{"compound": "Bi3Se4", "space_group": "R-3m", "system": "Pb substituting for Bi (site 1 of 2), 1 in 12", "method": "PBE+D3", "remark": "doubtful", "density of states within about 0.4 eV of the Fermi energy [states/eV per atom]": 0.296}
{"compound": "HfNbCN", "space_group": "R3m, No. 160", "system": "neutral hafnium vacancy, 28 atoms per supercell", "method": "PBE", "density of states within about 0.4 eV of the Fermi energy [states/eV per atom]": 0.267}
{"compound": "HfNbN₂", "space_group": "P-6m2, No. 187", "system": "oxygen dopant on a nitrogen site, 1-in-18 replacement", "method": "PBEsol", "density of states within about 0.4 eV of the Fermi energy [states/eV per atom]": 0.341}
{"compound": "TiIrO₄", "space_group": "P2₁/c, No. 14", "method": "PBEsol", "density of states within about 0.4 eV of the Fermi energy [states/eV per atom]": 0.380}
{"compound": "RuNi7Si4", "space_group": "C2/m", "method": "PBEsol", "density of states within about 0.4 eV of the Fermi energy [states/eV per atom]": 0.456}
{"compound": "C16 Zr₂Rh", "method": "LDA", "density of states within about 0.4 eV of the Fermi energy [states/eV per atom]": 1.269}
{"compound": "Sn6C5Ge", "space_group": "P3m1", "method": "r2SCAN", "density of states within about 0.4 eV of the Fermi energy [states/eV per atom]": 0.172}
{"compound": "SnCSi₆", "space_group": "R3m, No. 160", "system": "bismuth dopant on a tin site, 1-in-4 replacement", "method": "GFN1-xTB (tight binding)", "density of states within about 0.4 eV of the Fermi energy [states/eV per atom]": 0.295}
{"compound": "ZrTa5C6", "space_group": "P-3m1", "system": "N substituting for C (site 1 of 3), 1 in 24", "method": "r2SCAN", "density of states within about 0.4 eV of the Fermi energy [states/eV per atom]": 0.281}
{"compound": "PtPdSi", "space_group": "I-4m2, No. 119", "system": "aluminum dopant on a silicon site, 1-in-8 replacement", "method": "optB88-vdW", "density of states within about 0.4 eV of the Fermi energy [states/eV per atom]": 0.370}
{"compound": "RuIrSi₂", "space_group": "P4/mmm, No. 123", "system": "indium dopant on an iridium site, 1-in-8 replacement", "method": "LDA", "remark": "doubtful: the cell's symmetry or starting geometry may have kept it from a lower structure", "density of states within about 0.4 eV of the Fermi energy [states/eV per atom]": 0.645}
{"compound": "TiPtSe₄", "space_group": "P-3m1, No. 164", "method": "LDA", "density of states within about 0.4 eV of the Fermi energy [states/eV per atom]": 0.322}
{"compound": "TiCrP", "space_group": "P-62m, No. 189", "system": "arsenic dopant on a phosphorus site (6-fold site), x_As = 16.7%", "method": "PBEsol", "density of states within about 0.4 eV of the Fermi energy [states/eV per atom]": 0.617}
{"compound": "YNi2Ge2", "space_group": "I4/mmm", "system": "neutral H interstitial, 25-atom cell", "method": "LDA", "density of states within about 0.4 eV of the Fermi energy [states/eV per atom]": 0.588}
{"compound": "WReO₆", "space_group": "Fm-3m, No. 225", "system": "niobium dopant on a tungsten site, 1-in-4 replacement", "method": "PBE", "remark": "doubtful", "density of states within about 0.4 eV of the Fermi energy [states/eV per atom]": 0.141}
{"compound": "face-centered cubic copper", "system": "manganese substitutional, 1-in-27 replacement", "method": "PBE", "density of states within about 0.4 eV of the Fermi energy [states/eV per atom]": 0.341, "degree of spin polarisation around E_F [%]": -14.86, "total spin magnetic moment of the cell [Bohr magnetons]": 3.501, "highest spin moment of any atom [Bohr magnetons]": 3.576}